First-principles data

At the PBEsol level, an Au atom occupying a Pt lattice site (AuPt) in HfCoPt₂ in P4/mmm, No. 123 (dopant: Au, 12.5%) shows a near-Fermi-level density of states (DOS, window half-width ≈ 0.4 eV) of 0.585 states/eV per atom, a spin polarisation of the electronic states near the Fermi level of -50.88 %, a total spin magnetic moment of the cell of 2.448 μB and a largest local magnetic moment (spin contribution) of 0.667 μB.
At the r²SCAN level, the (110) surface of Pt5In2 in Cccm (11.9 Å film) shows a work function of 4.83 eV.
According to r²SCAN, Au₃Zn₂Cu₆ in C2/m, No. 12 has an average volume per atom of 13.5 A^3/atom.
At the PBEsol level, NiCu₄Ag₂Zn in P4/mmm, No. 123 shows an average volume per atom of 12.8 A^3/atom.
At the SOGGA11 level, Cl substituting for S in AgCu2GaS4 in I-42m (1 in 16) shows a near-Fermi-level density of states (DOS, window half-width ≈ 0.4 eV) of 0.612 states/eV per atom.
At the LDA level, CaBiO₃ in P2₁/c, No. 14 (remark: doubtful: it includes the strain energy of another functional's geometry) shows a formation energy per atom of -2.21 eV/atom.
At the r2SCAN+D3(BJ) level, Nb2Pt3S2Se8 in C2/m shows a near-Fermi-level density of states (DOS, window half-width ≈ 0.4 eV) of 0.333 states/eV per atom.
According to PBEsol, the MgScCu₂Ga₂ (112̄0) surface in P3̄m1, No. 164 (8.5 Å slab) has a calculated E_gap of 0.00 eV.
At the PBEsol level, a (101) film of Zr5Ga3 (about 7 Å thick, with Si for the outermost Ga) shows a mean nearest-neighbour distance of 2.731 Å, a thickness excluding van der Waals radii of 5.766 Å and a nearest-neighbor distance between a substituted site and the rest of the film of 2.682 Å.
At the r²SCAN level, Ti₂ZnN in Cmcm, No. 63 shows a cell parameter a of 2.997 Å, a lattice constant b of 16.25 Å, a c-axis lattice parameter of 4.149 Å, a density of 5.755 g/cm3, a mean nearest-neighbour distance of 2.169 Å and a minimum distance between any two atoms of 2.070 Å.
According to r²SCAN, W substituting for V in K3VO8 in I-42m (1 in 4) has a calculated width of the largest electronic gap close to EF of 1.164 eV and a calculated HOMO-LUMO gap of 0.000 eV.
According to PBEsol, the (100) surface of LaCuCoP2 in I-4m2 (3.9 Å film) has a near-Fermi-level density of states (DOS, window half-width ≈ 0.2 eV) of 0.524 states/eV per atom.
At the PBEsol level, a neutral vacancy on the Ti sublattice (VTi) in CaMg₂Ti₂O₇ in Imm2, No. 44 (24 atoms per supercell) shows a calculated width of the largest electronic gap close to EF of 1.876 eV and a calculated HOMO-LUMO gap of 0.020 eV.
At the N12-SX level, Cd₃ZnS₂Te₂ in P3m1, No. 156 shows a calculated minimum direct band gap of 1.004 eV and a hole effective mass mh* harmonically averaged over directions of 0.345 m_0.
At the PBEsol level, a Mo atom occupying a W lattice site (MoW) (5-fold site) in silver ditungstate in P1̄, No. 2 (1 of 8 replaced) shows a calculated width of the largest electronic gap close to EF of 1.171 eV and a calculated HOMO-LUMO gap of 1.171 eV.
According to PBEsol+DMFT, MnPt₄Pd₃ in I4/mmm, No. 139 has a largest lasting magnetic moment of any d shell in the paramagnetic regime of 3.966 μB and a largest instantaneous d-electron local moment of 4.074 μB.